{"formula": "rhombohedral Al₄C₃", "case": "P_C (5-fold site), 1 in 12", "xc": "DFT (PBEsol)", "theoretical maximum bandgap in the neighbourhood of the Fermi energy [eV]": 1.077, "theoretical HOMO-LUMO gap [eV]": 0.000, "observed": "undoped Al4C3 (R-3m): band gap 2.0 eV (approximate value)"}